Simulation summary

Calculations on Cd2ZnTe3 [Cc] with r2SCAN+rVV10 yield a shortest Zn–Te bond length of 2.64 Å and a shortest Cd–Te bond length of 2.81 Å.